* platinum nickel silicide (PtNi3Si4) in Cmc21, -0.8% uniaxial strain along [010]: WC near-Fermi-level density of states (DOS, window half-width ≈ 0.4 eV) 0.279 states/eV per atom, energy relative to the unstrained structure 0.364 meV atom⁻¹, σ (uniaxial, tension positive) -1.347 GPa
* diamond-cubic germanium in Fd-3m: RPBE (remark: doubtful) near-Fermi-level density of states (DOS, window half-width ≈ 0.4 eV) 0.031 states/eV per atom
* Pt10In2CTe in Pmmm: LDA (VWN) near-Fermi-level density of states (DOS, window half-width ≈ 0.4 eV) 0.365 states/eV per atom
* intermetallic Ti7Cu3Al4 in P4mm: DFT (LDA) near-Fermi-level density of states (DOS, window half-width ≈ 0.4 eV) 0.995 states/eV per atom, highest spin magnetic moment among all atomic sites 0.000 μ_B
* tantalum tungsten selenide (TaWSe4) in C2/m: DFT (LDA) (remark: doubtful) near-Fermi-level density of states (DOS, window half-width ≈ 0.4 eV) 0.456 states/eV per atom
* lithium tantalum oxide (LiTa2O5) in Pmmn, on the lattice of LiV2O5: PBE+D3(BJ) near-Fermi-level density of states (DOS, window half-width ≈ 0.4 eV) 0.194 states/eV per atom
* InB2P3 in Cmcm: r2SCAN+rVV10 near-Fermi-level density of states (DOS, window half-width ≈ 0.4 eV) 0.141 states/eV per atom
* intermetallic Fe2PtPd9 in P4/mmm, on the lattice of Fe2PtNi9: DFT-PBEsol near-Fermi-level density of states (DOS, window half-width ≈ 0.4 eV) 0.941 states/eV per atom, spin polarisation in the vicinity of the Fermi level -14.06 %, highest spin magnetic moment among all atomic sites 2.797 μ_B